Simulation summary

According to HSE, Au5Ag4(100) in I4/mmm (4.3 Å thick layer) (remark: doubtful) has a density of electronic states g(E) within roughly 0.2 eV on either side of the Fermi level of 0.193 states/eV per atom. At the SevenNet-0 (machine-learned potential) level, a neutral zinc-on-cadmium antisite (Zn_{Cd}) in CdZn3O4 in R-3m (pure-element reservoirs, 32-atom supercell) shows an E_form of -0.51 eV. According to HSE12, ZrTiC2(11-20) in R-3m (9.5 Å thick layer) has an electron work function of 3.51 eV. At the r2SCAN+rVV10 level, Na substituting for Hf in HfSe3 in P21/m (25% Na) shows a calculated maximum bandgap in the neighbourhood of the Fermi energy of 0.237 eV and a calculated energy gap between occupied and unoccupied states of 0.000 eV. Experimentally, undoped HfSe3 (ZrSe3 type, P21/m) has an optical gap of 1.02 eV (diffuse reflectance spectroscopy). According to GGA-PBEsol, Ni2Zr2Ge3 in Cmcm has a lowest Γ-point phonon frequency excluding acoustic modes (imaginary reported as negative) of 63.44 cm-1. According to r2SCAN+SOC, Cu substituting for Ag (site 3 of 4) in Ag9ZnAl2 in P4/mmm (1 in 18) has a density of electronic states g(E) within roughly 0.4 eV on either side of the Fermi level of 0.278 states/eV per atom. According to SevenNet-0 (machine-learned potential), Co4Ni6CuRu in I4/mmm has a Hill shear modulus of 62.49 GPa, a Young's modulus (Voigt–Reuss–Hill average) of 171.6 GPa, a highest Gamma-point phonon wavenumber of the calculated cell of 275.3 cm-1, a mixing energy relative to Co2Ni3Cu and Co2Ni3Ru in the P4/mmm structure of 15.40 meV atom⁻¹, a Poisson's ratio from the Hill-averaged bulk and shear moduli of 0.373 and an isotropic aggregate V_P of 5.796 km/s. At the r²SCAN level, Mg4La2NiAu in Amm2 shows a volume per atom of 23.6 Å3/atom. According to r²SCAN, the (11-20) surface of NaLiCuF6 in P312 (10.1 Å film) has a mean NN distance of 1.878 Å, a geometric slab thickness excluding atomic radii of 9.408 Å and a smallest interatomic separation of 1.748 Å. According to HSEsol, CaZr4Zn5(110) in P4/mmm (9.5 Å thick layer) has a density of electronic states g(E) within roughly 0.2 eV on either side of the Fermi level of 0.554 states/eV per atom. At the r2SCAN+D3(BJ) level, an ultrathin sheet of SbSeCl in R-3m (1 monolayer) (remark: doubtful) shows an ionization potential (IP) of 6.85 eV. At the LDA level, PtPd2Te6(10-11) in R-3 (11.3 Å thick layer) (remark: doubtful: it includes the strain energy of another functional's geometry) shows a specific surface energy of 0.77 J/m². At the GGA-PBEsol level, arsenic at the tin position (As_{Sn}) (next to 1 Bi and 5 Sb) in Sn5BiSb4 in Fmmm (substitution level 1/15) shows a substitution energy of 0.29 eV. According to GGA-PBEsol, HfWO4(100) in P4/nmm (5.3 Å thick layer) (remark: doubtful: the cells may differ in a second way, such as a distortion that only some of them made, so their differences needn't come from the stated change) has an electron work function of 3.35 eV. According to HSE, Ta4Mo(0001) in R-3m (9.4 Å thick layer) has an electron work function of 3.56 eV. According to MGGAC, LaMnFeSi2 in I-4m2 has a magnetic moment per atom of 1.30 Bohr magnetons per atom.